DFT results

Calculations on the reaction Mg-O + H2O → Mg-OH + H-O of one molecule with one Mg-O bond in CaMgSi₂O₆ (amorphous) (at one 1.97 Å bond picked as typical, with the attacked Mg bonded to 6 O, and the leaving O to 1 Si, 1 Mg and 1 Ca at angles of 101° and 129° to the bond, with the molecule beside it, before it reacts) with r²SCAN+rVV10 (remark: a learned potential made the glass; other bonds change too) yield a distance between the attacked Mg and the leaving O of 1.96 Å, a Mg···O separation of the attacked centre and the guest molecule's O of 5.84 Å, a separation between the incoming molecule's O and the transferred H of 0.98 Å and a distance d(O–H) between the leaving and transferred atoms of 4.21 Å.

With r²SCAN+rVV10, we obtain for the reaction Mg-O + H2O → Mg-OH + H-O of one molecule with one Mg-O bond in MgAl₂O₄ (amorphous) (at one 2.14 Å bond picked for a low product, with the attacked Mg bonded to 5 O, and the leaving O to 2 Al and 2 Mg at angles of 106°, 116° and 130° to the bond, with the molecule beside it, before it reacts) (remark: a learned potential made the glass; other bonds change too) a distance between the attacked Mg and the leaving O of 3.47 Å, a Mg···O separation of the attacked centre and the guest molecule's O of 2.07 Å, a separation between the incoming molecule's O and the transferred H of 1.06 Å and a distance d(O–H) between the leaving and transferred atoms of 3.39 Å.

Calculations on the reaction Mg-O + H2O → Mg-OH + H-O of one molecule with one Mg-O bond in MgSiO₃ (amorphous) (at one 1.97 Å bond picked for a low transition state and for a low product, with the attacked Mg bonded to 4 O, and the leaving O to 1 Si and 2 Mg at angles of 91° and 141° to the bond, with the molecule beside it, before it reacts) with r²SCAN+rVV10 (remark: a learned potential made the glass; other bonds change too) yield a distance between the attacked Mg and the leaving O of 1.94 Å, a Mg···O separation of the attacked centre and the guest molecule's O of 2.10 Å, a separation between the incoming molecule's O and the transferred H of 0.98 Å and a distance d(O–H) between the leaving and transferred atoms of 2.59 Å.